First-principles data

crystal & space group & theory & calculated density [g/cm^3] & decomposition energy (negative if stable) [meV atom⁻¹] & E$_{coh}$ per atom [eV/atom] & density of states at the Fermi level [per eV per atom] \\
\hline
Hf6Os7Al16 & Fm-3m & r²SCAN & 10.21 & 45 & 5.85 & 0.53 \\